r2SCAN+U+rVV10 predicts that Fe3Rb5Cl12 (Cm) has a net magnetic moment of 0.0 μB/atom.

DFT (r2SCAN) gives Cs3Li2Mn3Se6 (F222) (remark: the magnetic order is undecided) a net magnetic moment of 1.0 μB/atom.

hybrid DFT (HSE06) predicts that TlNaCs2F6 (Fm-3m) has a net magnetic moment of 0.0 μB/atom.

r2SCAN+rVV10 gives TcReCl8 (P2) a net magnetic moment of 0.0 μB/atom.

r2SCAN+rVV10 predicts that SnCePN (R-3m) has a net magnetic moment of 0.0 μB/atom.

DFT (r2SCAN) gives Rb5AgSe3 (P63/mmc) a net magnetic moment of 0.0 μB/atom.

hybrid DFT (HSE06) gives Cs2Al2O9As2 (P-1) a net magnetic moment of 0.0 μB/atom.

DFT (r2SCAN) predicts that PtThGe (P63mc) has a net magnetic moment of 0.0 μB/atom.